| formula | functional | remark | result |
|---|---|---|---|
| In0.75Al0.25As–InAs0.875Sb0.125 heterointerface, (001) orientation, at the in-plane lattice constant of In0.875Al0.125As | HSE06 + SOC | - | barrier height for electrons going from the first layer to the second layer -0.319 eV; barrier height for holes going from the first layer to the second layer -0.309 eV; computed band gap of the first layer 0.766 eV; computed band gap of the second layer 0.138 eV |
| TiSi on top of InGaP2 (110) | r²SCAN with HSE06 band edges | this method failed a lab check: a barrier's change between two contacts on one III–V crystal; this method failed a lab check: a barrier's change between two nitrides or other such compounds on Si or Ge | ΦBn 0.889 eV; ΦBp 0.844 eV |